PBE+D3(BJ) predicts that a two-dimensional structure of WMo2S3Se3 (Cm) (2 monolayers) has an energy of cleavage of 0.6 J/m². GGA-PBEsol gives an Ag2PdO2(010) slab (Immm) (thickness t = 6.8 Å) a WF of 4.9 eV. r2SCAN meta-GGA gives an AlNO4(001) slab (P2_1) (thickness t = 7.9 Å) an ionization potential of 8.6 eV. GGA-PBEsol gives the (110) surface of RuCoSi2 (P4/mmm) (6.1 Å film) a surface energy σ of 1.5 J/m².